DFT results

| Compound | System | Functional | Remark | Maximum harmonic vibrational wavenumber [1/cm] |
|---|---|---|---|---|
| [GaF6]³⁻(aq) | singlet octahedral complex | B3LYP-D4/C-PCM with no outer waters | - | 467 |
| aqueous [Zr(C2O4)2(H2O)4] | square antiprismatic, singlet, ligand bound by 4 carboxyl O; ligand, in any protonation state: oxalate | B3LYP-D4/C-PCM with no outer waters | - | 3815 |
| water-solvated [ZrBr(OH)3(H2O)2] complex | distorted octahedral structure, 2S + 1 = 1 | B3LYP-D4/C-PCM with no outer waters | - | 3845 |
| water-solvated [In(SO4)(OH)(H2O)4] complex | octahedral, singlet, ligand bound by 1 sulfuryl O; ligand, in any protonation state: sulfate | B3LYP-D4/C-PCM with no outer waters | - | 3808 |
| [Ga(CHN4)(H2O)5]2+ in water | octahedral, singlet, ligand bound by 1 ring N; ligand, in any protonation state: tetrazolate | B3LYP-D4/C-PCM with no outer waters | - | 3791 |
| [Bi(C2H3N3)(H2O)7]3+ cation in aqueous media | square antiprismatic, singlet, ligand bound by 1 ring N, protonated at ring N; ligand, in any protonation state: 1,2,4-triazole | B3LYP-D4/C-PCM with no outer waters | - | 3825 |
| [Co(HO2)(H2O)5]2+ in water | octahedral, quintet, ligand bound by 1 O, protonated at O; ligand, in any protonation state: peroxide | B3LYP-D4/C-PCM with no outer waters | a ligand is largely a radical, so the oxidation state is only formal | 3823 |
| [Cu(S2O3)(H2O)3]- (solvent: water) | roughly seesaw, singlet, ligand bound by 1 S; ligand, in any protonation state: thiosulfate | B3LYP-D4/C-PCM with no outer waters | - | 3827 |